First-principles data

HSE06-D3(BJ)//r2SCAN+rVV10 gives RuO4 adsorbed on a full inhibitor layer of butyltrihydroxysilane (bound by Si(nBu)(OH)3 + NH2* → SiC4H11O3* + NH3; 3.4 per nm²), less one molecule per cell, on NH₂/NH-terminated amorphous Si₃N₄ (4.3 NH₂/nm², 4.3 NH/nm²) (1.16 nm² supercell) (remark: not checked against measurements; one patch of a glass that a learned potential made; the reference layer relaxed to a lower form; the slab has a lower form) a molecular adsorption energy (negative if bound) of -0.81 eV.
harmonic transition-state theory on rev-vdW-DF2 gives the loss of one H atom from adsorbed CHCCHC to the Ir(211) surface, leaving CCHCC* and H* (remark: this method missed its lab check on barriers) a lg(k_fwd/s⁻¹) at 200 °C of 3.2, a lg(k_fwd/s⁻¹) at 300 °C of 5.0, a lg(k_fwd/s⁻¹) at 400 °C of 6.3 and a log10(k_rev/s⁻¹) at 300 °C, per site at unit coverages of 4.9.
DD-PBE0 on r2SCAN geometries predicts that Sn_i in a-SiN:H ([H] = 20 at.%) (q = 0, mean over supercells) (remark: not checked against measurements; the glass is a bond-switching model; a lower path may be missing; the guest binds to a flaw of the glass in some cells) has a ΔE‡ for 10 Å migration from the lowest-energy site of 3.10 eV.
r2SCAN+rVV10 on rescaled rev-vdW-DF2 geometries gives F placed in a single Ti vacancy 4.2 Å below the γ-TiAl(110) surface with Al termination ((hkl) based on the 4-atom cell, F displaced from the site after relaxation) (remark: the same calculation in rev-vdW-DF2 missed its lab check on pure metals; the slab may have a lower magnetic state) a formation energy of substitutional F on the Ti site relative to HF(g) − 1/2 H₂(g) and Ti(s) of 1.64 eV.
r2SCAN ΔSCF on HSE06 geometries predicts that an In atom (bonded to 5 O at 2.10 to 2.21 Å; 6.6 Å into the amorphous InGaZnO4 from the interface) in a stack of a-Al₂O₃ on a-InGaZnO₄ (remark: atoms' shifts narrowly missed their lab check; one small model of the interface) has a core-level shift (CLS) of In 3d from its mean binding energy at interior sites of the amorphous InGaZnO₄ of -0.18 eV.
hybrid DFT (HSE06) gives Li substituting for Al in 2H-AlN (charge state -2) a nearest-neighbor Li–N distance (3 N atoms) of 2.01 Å, a radial force constant kr between Li and each of its 3 nearest N neighbours of 2.0 eV/Å², a Li–N distance (4th nearest N atom) of 2.05 Å and a Li–N stretching force constant for the 4th nearest N atom of 1.2 eV/Å².
r2SCAN+rVV10 predicts that BuPO3H2 adsorbed on 4H-SiC(0001), with one OH on each top Si atom (adsorbed as the whole molecule, 0.56 per square nanometre) (remark: an idealized termination) has a slab deformation energy of 0.54 eV, a distortion energy of the adsorbate, E_dist,ads of 0.16 eV, an adsorbate-surface interaction energy relative to the deformed fragments of -1.78 eV and a change in nonlocal dispersion energy on adsorption of -0.44 eV.
DFT (PBEsol) gives w-Ga₀.₇₅Sc₀.₂₅N:La with La at 16.7% of cation sites (stress-free, single Ga₂₈Sc₁₂La₈N₄₈ special quasirandom structure, collective polarization reversal through the hexagonal-BN-like intermediate) (remark: not checked against measurements) an energy barrier to polarisation reversal, ΔEb of 189.7 meV per formula unit, an energy of the switched state referenced to the as-built state, dopants staying on the same sites of -8.4 meV per formula unit and a half of the polarisation reversal 2P_s along the c-axis of 104.4 μC/cm2.
rev-vdW-DF2 predicts that the loss of one H atom from adsorbed CH₂CCH₂ to the Mo(321) surface, leaving CH₂CCH* and H* (remark: not checked against measurements) has a ΔE_rxn (species adsorbed separately) of -0.77 eV.
HSE06 on r2SCAN geometries predicts that an O atom (bonded to 3 In and 1 Zn; 3.27 Å from the defect) at an O vacancy holding one H (charge +1; as H on metal; the missing O was bonded to 4 In and 1 Zn; nearest metals Zn at 1.9 Å, In at 2.4 Å, In at 2.6 Å, In at 2.8 Å and In at 2.8 Å) in a-In-Zn-O (cation ratio In:Zn = 5:1) (remark: such values missed their lab check; a learned potential made the glass) has a C_Q(¹⁷O) of -1.75 MHz.
transition-state theory on r2SCAN+rVV10 predicts that the reaction WF6 → WF5* + F* at a full inhibitor layer of acetic acid (bound by AcOH → C2H3O2* + ½ H2; 5.6 per nm²) on bare TiN(100) surface (A = 1.78 nm², P = 10 Pa) (remark: not checked against measurements; from a constrained structure, not a true saddle; its electronic state is in doubt; other bonds change too; the adsorbed precursor is ionized, so this holds only at about one per cell; the inhibitors move aside, over an unknown barrier; with estimated vibrations) has an Arrhenius activation energy Ea with the adsorbed state as initial state, T = 400 °C of 0.70 eV, a log10 of the frequency factor for reaction of the adsorbed molecule in s⁻¹ at 400 °C of 10.9, a common logarithm of the forward reaction rate coefficient (per second, from the adsorbed state) at 400 °C of 5.6 and a log10(r_fwd / s⁻¹) per site at 400 °C, reverse reaction neglected of 1.0.
rev-vdW-DF2 predicts that NbF₅(ads) on clean Cu(111) (adsorbed as the whole molecule, 1.14 per square nanometre) (remark: the same calculation in r2SCAN+rVV10 missed its lab check; counts from the monomer, though the vapour can be largely dimers) has an adsorption energy (negative if bound) of -0.29 eV.
optB88-vdW//rev-vdW-DF2 predicts that the reaction Ru(CH3)* + O* → Ru(CH2)* + OH* on Ru(0001) (remark: the same calculation in rev-vdW-DF2 missed its lab check) has an activation energy relative to the separately adsorbed reactants of 1.52 eV.
RPBE//r2SCAN+rVV10 predicts that the reaction GeH4(g) → GeH3* + H* (dissociative adsorption) at neighbouring atoms of two dimers in one row (bare Ge and bare Ge) on bare silicon (001) wafer surface, 2×1 reconstructed (2.36 nm² surface cell) (remark: not checked against measurements; a state with two lone dangling bonds may have a lower, spin-polarized form) has an energy change on going from the separated reactants to the product of -0.78 eV.
DFT (PBEsol) predicts that C substituting for P in zinc-blende AlP (charge state -1) has a nearest-neighbor C–Al distance (4 Al atoms) of 2.01 Å and a radial force constant kr between C and each of its 4 nearest Al neighbours of 7.3 eV/Å².
r2SCAN+rVV10 predicts that Y/F co-doped o-HfO₂ (nonpolar Pbcn, Y on 12.5% of cation sites, F on 6.25% of anion sites) (cell and ions relaxed to zero stress, single Hf₂₈Y₄O₆₀F₄ SQS cell) (remark: not checked against measurements) has a minimum pseudocubic lattice parameter of 4.999 Å, an intermediate-length cell edge in the pseudocubic setting of 5.203 Å and a largest pseudocubic lattice parameter of 5.627 Å.
DD-PBE0 on HSE06 geometries gives As substituting for Si in α-quartz SiO₂ in P3₂21 (charge 0, spin 1/2, about C2 symmetry, nucleus: O with 1 Si at 1.62 Å and 1 As at 1.82 Å, 1.82 Å from the atom with the most spin, mean of 2 alike) (remark: this charge is never the stable one) a ¹⁷O hyperfine coupling (Axx + Ayy + Azz)/3 of -138 MHz, an anisotropic ¹⁷O hyperfine coupling constant b (A∥ = a + 2b) of -40.7 MHz, a ¹⁷O nuclear quadrupole coupling e²Qq/h of -6.24 MHz and a ∫(ρ↑ − ρ↓) dV over the atom's Voronoi cell of 0.232 electrons.
r2SCAN on r2SCAN+rVV10 geometries gives the reaction Ta-O + H2 → Ta-H + H-O of one molecule with one Ta-O bond in amorphous Ta2O5 (mean over 3 typical bonds) (remark: barely checked against measurements; a learned potential made the glass; probably about 0.2 eV too low, to judge by coupled cluster on molecules; the search is unsure in glasses with a metal; reducing the cations instead may be far more favourable; at some sites the attacked bond doesn't fully break; the search may have missed a lower form; at some sites a higher saddle may lie on the way) a reaction barrier measured from the free molecule and the empty glass of 2.02 eV.
harmonic transition-state theory on r2SCAN+rVV10//rev-vdW-DF2 gives the dissociation of H₂O* into OH* and H* on Si-terminated hexagonal MoSi₂(101̄1) (remark: the same calculation in rev-vdW-DF2 missed its lab check on barriers) a lg(k_fwd/s⁻¹) at 200 °C of 9.7, a lg(k_fwd/s⁻¹) at 300 °C of 10.2, a lg(k_fwd/s⁻¹) at 400 °C of 10.5, a log10(k_rev/s⁻¹) at 300 °C, per site at unit coverages of -1.8 and a log10 of the reactive uptake coefficient per gas-surface collision at T = 300 °C of -1.3.
HSE06 (partly with r2SCAN force constants) + T-matrix and Boltzmann transport predicts that Y substituting for Ga in alpha-Ga₂O₃ in R3̄c (defect charge q = 0, n_def = 1 × 10^20 cm^-3, T = 300 K, RTA solution) (remark: the same calculation in r2SCAN missed its lab check) has a phonon frequency at 50% cumulative lattice thermal conductivity of 2.5 THz and a phonon mean free path at 50% cumulative thermal conductivity of 54 nm.
PBEsol with spin-orbit coupling gives a single NbOBr₂ sheet adopting the NbOI₂ crystal structure (biaxial strain: +4%, starting geometry for relaxation: polar) (remark: not checked against measurements) a valence band maximum relative to the vacuum above (at X) of -5.517 eV and an E_CBM at Y w.r.t. the vacuum above the top surface of -4.513 eV.
r2SCAN+rVV10//rev-vdW-DF2 predicts that SiHI₃ adsorbed on the Si-terminated TiSi(210) surface (b < c < a) (remark: the same calculation in rev-vdW-DF2 missed its lab check; an adsorbate has partly split; some starts fell apart, so it may be short-lived) has an adsorption energy E_ads (negative = bound) of -2.09 eV and a formation energy E_f with respect to gaseous HI, SiH₄ and H₂ of -4.19 eV.
ωB97M-V//PBE0-D3(BJ) gives the gas-phase reaction GeCl3Br → GeCl2Br + Cl a bond dissociation enthalpy at 298 K of 362.7 kJ mol⁻¹, a ΔGr at 298 K and 1 bar of 318 kJ mol⁻¹, a ΔGr at 500 K and 1 bar of 287 kJ mol⁻¹ and a ΔGr at 700 K and 1 bar of 256 kJ mol⁻¹.
r2SCAN+rVV10 predicts that the etch step H2O2(g) → H2O (near the surface, with no covalent bond to it) + O (on its neighbour Si and a further Si), with the surface's Si-Si parted (the first reaction of H2O2 near the Ge-Si back bond of (*Si)2(*SiH)GeH; Ge in place of the reacting Si atom) on Si(100)-(2×1), with one H on each dimer atom (1.18 nm² cell) has a zero-point correction to the activation barrier from the adsorbed state of -0.06 eV, a ZPE(TS) − ZPE(separated reactants) of -0.03 eV, a ZPE correction to the adsorption energy before reaction of 0.03 eV and a ZPE(product) − ZPE(separated reactants) of 0.05 eV.
DFT (PBEsol) gives the Y-Ni-In compound Y₂Ni₂In in Cmmm (r2SCAN-relaxed structure, c < a < b) a ⟨vF⟩ of 5.20 ×10⁵ m/s.
LAK with a full core hole on r2SCAN geometries gives an O atom (neighbours Ga at 1.87 Å (which has 4 O), Zn at 1.90 Å (3 O), Zn at 1.99 Å (4 O), In at 2.36 Å (5 O); 2.94 Å from the defect) at an O vacancy (charge +2; the missing O was bonded to 1 Ga and 2 Zn; nearest metals Zn at 2.6 Å, Zn at 2.8 Å, Zn at 2.9 Å, Ga at 2.9 Å and Ga at 3.5 Å) in amorphous InGaZnO4 (1 eV broadening, energy scale calibrated to ZnO's measured peak) (remark: not checked against measurements; a learned potential made the glass) an O K-edge absorption cross section at the 1st of 3 peaks of 1.05 Mb, an O K-edge absorption cross section at the 2nd of 3 peaks of 0.72 Mb and an O K-edge XAS peak height (absolute cross section, 3rd of 3 peaks) of 0.65 Mb.
DD-RSH-CAM predicts that interstitial As in 1T-HfS₂ in P3̄m1 has a shortest As–S separation, defect charge +1 of 2.64 Å and a shortest As–S separation, defect charge -1 of 2.21 Å.
scalar-relativistic PBE0 predicts that a free pair of neutral aluminum and chromium atoms (most stable electronic state found, E = 0 for the dissociated atoms) (remark: not checked against measurements) has a pair potential V(r) at r = 1.6 Å of 5.638 eV, a pair potential V(r) at r = 1.8 Å of 2.242 eV, a pair potential V(r) at r = 2 Å of 0.495 eV, a pair potential V(r) at r = 2.2 Å of -0.329 eV and a pair potential V(r) at r = 2.4 Å of -0.869 eV.
scalar-relativistic PBE0 predicts that an isolated pair of neutral Na and In atoms (lowest electronic state found, relative to the separate atoms) (remark: not checked against measurements) has a pair potential V(r) at r = 0.5 Å of 1049.2 eV, a pair potential V(r) at r = 0.6 Å of 595.6 eV, a pair potential V(r) at r = 0.7 Å of 361.7 eV, a pair potential V(r) at r = 0.8 Å of 232.2 eV, a pair potential V(r) at r = 0.9 Å of 151.9 eV and a pair potential V(r) at r = 1 Å of 96.67 eV.
harmonic transition-state theory on r2SCAN+rVV10//rev-vdW-DF2 gives the step in which adsorbed Al(C₂H₅)₃ and adsorbed RuF₅ react to give adsorbed Al(C₂H₅)₃F and adsorbed RuF₄ on Al-terminated RuAl(100) (remark: the same calculation in rev-vdW-DF2 missed its lab check on barriers; a lower minimum lies just before the saddle; only an estimate, as no saddle converged; further bonds break past the saddle) a log10(kf/s⁻¹) at 200 °C, per site at unit coverages of 10.3, a log10(kf/s⁻¹) at 300 °C, per site at unit coverages of 10.8 and a log10(kf/s⁻¹) at 400 °C, per site at unit coverages of 11.2.
optB88-vdW//rev-vdW-DF2 gives CHOH(ads) on Rh(211) (remark: the same calculation in rev-vdW-DF2 missed its lab check; some starts fell apart, so it may be short-lived) a formation energy E_f with respect to gaseous CH₄, H₂O and H₂ of 0.75 eV.
harmonic transition-state theory on optB88-vdW//rev-vdW-DF2 gives the reaction Ni(Cp)* → Ni(cyclo[CCHCHCHCH])* + H* on Si-terminated NiSi2(111) (remark: the same calculation in rev-vdW-DF2 missed its lab check on barriers) a lg(k_fwd/s⁻¹) at 200 °C of -4.4, a lg(k_fwd/s⁻¹) at 300 °C of -1.3, a lg(k_fwd/s⁻¹) at 400 °C of 0.9 and a log10(k_rev/s⁻¹) at 300 °C, per site at unit coverages of -1.0.